First-principles data

| formula | space group | case | method | remark | energy of formation [eV] |
|---|---|---|---|---|---|
| Si$_{2}$CGe | R3m, no. 160 | C$_{Si}^{0}$ defect (3-fold site), 28 atoms per supercell, pure elements as reference | LDA | doubtful: it includes the strain energy of another functional's geometry | 5.67 |
| NaSr2LaTi4O12 | P-42m | neutral Ti-on-Sr antisite (20-fold site), 40-atom cell, from the pure elements | PBE | - | 3.42 |
| Mg$_{2}$Zn$_{3}$S$_{5}$ | Cm, no. 8 | Mg$_{Zn}^{0}$ defect (site 3 of 3), 30 atoms per supercell, pure elements as reference | PET-MAD-S 1.6+D3(BJ) (machine-learned potential) | - | -1.32 |
| L10 NiZn | P4/mmm, no. 123 | Vac$_{Ni}^{0}$ defect, 32-atom host supercell, Ni-rich regime | SevenNet-l3i5 (machine-learned potential) | - | 0.76 |
| Al$_{4}$P$_{2}$AsSb | P$\bar{4}$2m, no. 111 | Vac$_{As}^{0}$ defect, 32 atoms per supercell, pure elements as reference | LAK | doubtful: it includes the strain energy of another functional's geometry | 3.79 |
| K3AuGe4 | Pmmn | neutral Au-on-Ge antisite (site 2 of 2), 32-atom cell, from the pure elements | PBEsol | doubtful | 1.57 |
| MgZn$_{5}$S$_{3}$Se$_{3}$ | P3m1, no. 156 | Vac$_{Se}^{0}$ defect (site 3 of 3), 36 atoms per supercell, pure elements as reference | PET-OMat-S+D3(BJ) (machine-learned potential) | - | 3.50 |
| molybdenum ditelluride | - | Vac$_{Te}^{0}$ defect in a sheet, 36-atom host supercell, Mo-rich regime | PET-OMat-S (machine-learned potential) | - | 2.26 |